{"compound": "Al4Ag3Ni5Ti4", "space_group": "No. 215", "method": "r2SCAN+rVV10", "remark": "doubtful", "mixing enthalpy with respect to Fm-3m TiAg2Al and Fm-3m TiNi2Al [meV atom⁻¹]": 61.65}